Simulation summary

The reaction Si-F + HF → Si-F + HF of one molecule with one Si-F bond in Si36F8O68 model of FSG (SiOF) containing 7 atom % F (at one 1.59 Å bond picked for a low product, with the attacked Si bonded to 1 F and 3 O, and the leaving F to 1 Si) was studied in r²SCAN+rVV10 (remark: the glass is a bond-switching model), where its zero-point vibrational energy correction for the pre-reactive complex with respect to the separated molecule and glass equals 0.07 eV and its zero-point correction to ETS, with the free gas and the empty glass as reference equals 0.00 eV. The reaction Si-O + H2S → Si-SH + H-O of one molecule with one Si-O bond in organosilicate glass (SiCOH) with two methyl groups to three Si (modelled as Si27C18O45H54) (at one 1.62 Å bond picked as typical, with the attacked Si bonded to 4 O, and the leaving O to 2 Si at an angle of 139° to the bond) was studied in r²SCAN+rVV10 (remark: the glass is a bond-switching model), where its zero-point vibrational energy correction for the pre-reactive complex with respect to the separated molecule and glass equals 0.05 eV and its zero-point energy correction to the reaction energy (relative to the free gas and the empty glass) equals 0.13 eV. The reaction Si-O + HF → Si-F + H-O of one molecule with one Si-O bond in H-free a-SiO_xC_y with 9 at.% C (cell composition Si42C10O64) (at one 1.67 Å bond picked for a low transition state, with the attacked Si bonded to 4 O, and the leaving O to 2 Si at an angle of 133° to the bond) was studied in r²SCAN+rVV10 (remark: the glass is a bond-switching model), where its zero-point vibrational energy correction for the pre-reactive complex with respect to the separated molecule and glass equals 0.07 eV, its zero-point correction to ETS, with the free gas and the empty glass as reference equals 0.01 eV and its zero-point energy correction to the reaction energy (relative to the free gas and the empty glass) equals 0.12 eV. Within r²SCAN+rVV10, the reaction Mg-O + H2O → Mg-OH + H-O of one molecule with one Mg-O bond in amorphous MgSiO3 network (at one 1.97 Å bond picked for a low transition state and for a low product, with the attacked Mg bonded to 4 O, and the leaving O to 1 Si and 2 Mg at angles of 91° and 141° to the bond) (remark: a learned potential made the glass; other bonds change too) is found to have a zero-point vibrational energy correction for the pre-reactive complex with respect to the separated molecule and glass of 0.08 eV. The reaction Si-H + H2O → Si-OH + H2 of one molecule with one Si-H bond in hydrogenated a-SiCN containing 21 atom % H (Si46N32C26H28 supercell) (at one 1.49 Å bond picked as typical, with the attacked Si bonded to 1 H, 1 N and 2 C, and the leaving H to 1 Si) was studied in r²SCAN+rVV10 (remark: the glass is a bond-switching model; other bonds change too; this glass's gap and easiest reactions may be those of defects), where its zero-point vibrational energy correction for the pre-reactive complex with respect to the separated molecule and glass equals 0.10 eV and its zero-point vibrational energy correction to ΔE_rxn (from the separated molecule and glass, by-product taken out to the gas phase) equals -0.15 eV. The reaction Si-O + NH3 → Si-NH2 + H-O of one molecule with one Si-O bond in bond-switching model of amorphous SiO2 at normal density (at one 1.61 Å bond picked as typical, with the attacked Si bonded to 4 O, and the leaving O to 2 Si at an angle of 146° to the bond) was studied in r²SCAN+rVV10 (remark: the glass is a bond-switching model; other bonds change too), where its zero-point vibrational energy correction for the pre-reactive complex with respect to the separated molecule and glass equals 0.17 eV and its zero-point energy correction to the reaction energy (relative to the free gas and the empty glass) equals 0.13 eV. Within r²SCAN+rVV10, the reaction Si-O + NH3 → Si-NH2 + H-O of one molecule with one Si-O bond in organosilicate glass (SiCOH) with one methyl group to three Si (modelled as Si30C10O55H30) (at one 1.63 Å bond picked for a low product, with the attacked Si bonded to 3 O and 1 C, and the leaving O to 2 Si at an angle of 151° to the bond) (remark: the glass is a bond-switching model) is found to have a zero-point vibrational energy correction for the pre-reactive complex with respect to the separated molecule and glass of 0.08 eV, a zero-point correction to ETS, with the free gas and the empty glass as reference of 0.05 eV and a zero-point energy correction to the reaction energy (relative to the free gas and the empty glass) of 0.09 eV. Within r²SCAN+rVV10, the reaction Si-O + H2O → Si-OH + H-O of one molecule with one Si-O bond in borophosphosilicate glass (BPSG) with 3 B and 2 P atoms per 14 Si atoms (Si28B6P4O75 cell) (at one 1.62 Å bond picked as typical, with the attacked Si bonded to 4 O, and the leaving O to 2 Si at an angle of 143° to the bond) (remark: the glass is a bond-switching model) is found to have a zero-point vibrational energy correction for the pre-reactive complex with respect to the separated molecule and glass of 0.09 eV and a zero-point energy correction to the reaction energy (relative to the free gas and the empty glass) of 0.10 eV.